Crystal	Symmetry	System	Functional	Remark	Result
trigonal VCr2Rh9	P-3m1, trigonal	-	DFT (PBEsol)	-	density of states N(E) averaged over approximately E_F ± 0.4 eV 0.928 states/eV per atom; spin polarization ratio near the Fermi energy 30.36 %; modulus of rigidity (Hill average) 178.5 GPa; aggregate Young's modulus Y (VRH) 440.9 GPa; elastic stiffness constant C11 541.7 GPa; elastic stiffness constant C12 160.3 GPa
tetragonal W2V3MoCr2	I4mm, tetragonal	-	r2SCAN meta-GGA	-	density of states N(E) averaged over approximately E_F ± 0.4 eV 0.676 states/eV per atom; frequency of the highest optical mode at Γ in the computed cell 338.8 cm⁻¹; ΔE_mix vs. P4mm WMo2Cr and P4mm WV2Cr -33.91 meV atom⁻¹
orthorhombic BaIn2	Imma, orthorhombic	-	HSE06 hybrid DFT	doubtful: the average over energy may be far from the value at the Fermi level itself, and can even change the other way	density of states N(E) averaged over approximately E_F ± 0.4 eV 0.220 states/eV per atom
orthorhombic ScRhCuSi2	F222, orthorhombic	-	DFT (PBEsol)	-	density of states N(E) averaged over approximately E_F ± 0.4 eV 0.573 states/eV per atom
hexagonal Re7Os	P-6m2, hexagonal	-	r2SCAN meta-GGA	-	density of states N(E) averaged over approximately E_F ± 0.4 eV 0.759 states/eV per atom; modulus of rigidity (Hill average) 196.3 GPa; aggregate Young's modulus Y (VRH) 506.5 GPa; frequency of the highest optical mode at Γ in the computed cell 206.4 cm⁻¹; mixing energy relative to Re and Os in the P63/mmc structure -32.95 meV atom⁻¹; Poisson's ratio ν_H in the Hill approximation 0.290
Pb4S3SeTe4	P3m1	-	BEEF-vdW	doubtful: it relaxed to a cell whose proportions differ from the given one's by over 8%	density of states N(E) averaged over approximately E_F ± 0.4 eV 0.751 states/eV per atom
cubic Hf3As4	I-43d, cubic	-	rev-vdW-DF2	-	density of states N(E) averaged over approximately E_F ± 0.4 eV 0.211 states/eV per atom
orthorhombic Ta5Mo	Cmmm, orthorhombic	-	AM05	-	density of states N(E) averaged over approximately E_F ± 0.4 eV 1.128 states/eV per atom
Co2Ni2AsP	Imma	-	r²SCAN+rVV10	doubtful: the average over energy may be far from the value at the Fermi level itself, and can even change the other way	density of states N(E) averaged over approximately E_F ± 0.4 eV 0.394 states/eV per atom
tetragonal CoTeO	P4/nmm, tetragonal	-	HSE12s	-	density of states N(E) averaged over approximately E_F ± 0.4 eV 0.161 states/eV per atom; spin polarization ratio near the Fermi energy 24.10 %; maximum site-projected spin moment 2.689 μB
Nb2MoAl9	Fmmm	-	HSE06 hybrid DFT	-	density of states N(E) averaged over approximately E_F ± 0.4 eV 0.267 states/eV per atom; modulus of rigidity (Hill average) 108.7 GPa; aggregate Young's modulus Y (VRH) 259.8 GPa; frequency of the highest optical mode at Γ in the computed cell 400.8 cm⁻¹; Poisson's ratio ν_H in the Hill approximation 0.195; speed of sound (longitudinal, polycrystalline) 7.801 km/s
monoclinic MnTe5	P2/m, monoclinic	-	AM05	-	density of states N(E) averaged over approximately E_F ± 0.4 eV 0.429 states/eV per atom; maximum site-projected spin moment 3.664 μB
monoclinic Zr6In3CAs2	Cm, monoclinic	-	optB86b-vdW	-	density of states N(E) averaged over approximately E_F ± 0.4 eV 0.519 states/eV per atom
Mn2FeCo3Si6	C2/m	-	r2SCAN meta-GGA	-	density of states N(E) averaged over approximately E_F ± 0.4 eV 0.415 states/eV per atom; modulus of rigidity (Hill average) 108.1 GPa; aggregate Young's modulus Y (VRH) 284.5 GPa; frequency of the highest optical mode at Γ in the computed cell 421.1 cm⁻¹; Poisson's ratio ν_H in the Hill approximation 0.315; speed of sound (longitudinal, polycrystalline) 7.642 km/s
orthorhombic MnFeCo6B4	Amm2, orthorhombic	-	r2SCAN meta-GGA	-	density of states N(E) averaged over approximately E_F ± 0.4 eV 0.487 states/eV per atom; spin polarization ratio near the Fermi energy -35.60 %; frequency of the highest optical mode at Γ in the computed cell 583.4 cm⁻¹; maximum site-projected spin moment 2.979 μB; ΔE_mix vs. Fmm2 MnCo3B2 and Fmm2 FeCo3B2 -5.392 meV atom⁻¹
PtRh4Au4	I4/mmm	-	DFT-LDA	doubtful	density of states N(E) averaged over approximately E_F ± 0.4 eV 1.465 states/eV per atom
tetragonal Lu3ScZn2In2	I4mm, tetragonal	-	r²SCAN+D3(BJ)-ATM	-	density of states N(E) averaged over approximately E_F ± 0.4 eV 0.556 states/eV per atom; ΔE_mix vs. P4/mmm Sc2ZnIn and P4/mmm Lu2ZnIn 3.697 meV atom⁻¹
trigonal TaTiN2	P321, trigonal	lattice parameters set to TaMoN2 values	r²SCAN+SOC	-	density of states N(E) averaged over approximately E_F ± 0.4 eV 0.380 states/eV per atom
Ta2NbIrNi2	I4mm	-	HISS	-	density of states N(E) averaged over approximately E_F ± 0.4 eV 0.635 states/eV per atom; ΔE_mix vs. P4/mmm Nb3IrNi2 and P4/mmm Ta3IrNi2 -5.986 meV atom⁻¹
cubic Zr4CO3	Pm-3m, cubic	-	DFT (PBEsol)	-	density of states N(E) averaged over approximately E_F ± 0.4 eV 0.416 states/eV per atom; modulus of rigidity (Hill average) 104.4 GPa; aggregate Young's modulus Y (VRH) 272.8 GPa; frequency of the highest optical mode at Γ in the computed cell 549.5 cm⁻¹; Poisson's ratio ν_H in the Hill approximation 0.306; speed of sound (longitudinal, polycrystalline) 7.113 km/s
orthorhombic Mg3Y6Cu2Ni	Cmmm, orthorhombic	-1% biaxial strain parallel to (010)	r²SCAN+rVV10	-	density of states N(E) averaged over approximately E_F ± 0.4 eV 0.701 states/eV per atom; ΔE vs. the undeformed cell 1.257 meV atom⁻¹; average in-plane normal stress (+ tensile, − compressive) -0.843 GPa
hexagonal LaLuNi6Cu4	P6/mmm, hexagonal	-	DFT (PBEsol)	-	density of states N(E) averaged over approximately E_F ± 0.4 eV 0.777 states/eV per atom; modulus of rigidity (Hill average) 67.22 GPa; aggregate Young's modulus Y (VRH) 175.6 GPa; elastic stiffness constant C11 232.3 GPa; elastic stiffness constant C12 111.9 GPa; elastic stiffness constant C13 96.55 GPa
tetragonal MnZnO2	P-4m2, tetragonal	-	DFT (PBEsol)	-	density of states N(E) averaged over approximately E_F ± 0.4 eV 0.190 states/eV per atom; spin polarization ratio near the Fermi energy 89.74 %; frequency of the highest optical mode at Γ in the computed cell 497.7 cm⁻¹; maximum site-projected spin moment 4.030 μB; ΔE_mix vs. F-43m ZnO and F-43m MnO -27.25 meV atom⁻¹
tetragonal AgMnCdAlO4	I-4, tetragonal	-	PBEsol+SOC	-	density of states N(E) averaged over approximately E_F ± 0.4 eV 0.351 states/eV per atom; maximum site-projected spin moment 4.289 μB; highest atom-resolved orbital moment m_L in absolute value 0.007 μB